formula & space group & system & theory & remark & average mass-only phonon-defect scattering rate at 2 THz [ns⁻¹] & average mass-only phonon-defect scattering rate at 3 THz [ns⁻¹] & average mass-only phonon-defect scattering rate at 4 THz [ns⁻¹] & average mass-only phonon-defect scattering rate at 6 THz [ns⁻¹] & average mass-only phonon-defect scattering rate at 8 THz [ns⁻¹] & average mass-only phonon-defect scattering rate at 12 THz [ns⁻¹] \\
\hline
4H-SiC & P63mc & Mg on C's site, 4H polytype, quasi-cubic (k) C site, neutral, Mg relaxed off the site, like an interstitial beside a vacancy, 1e20 defects/cm³ & r²SCAN + T-matrix and Boltzmann transport & this method missed its lab check & 0.014 & 0.073 & 0.25 & 1.7 & 8.7 & 8.1 \\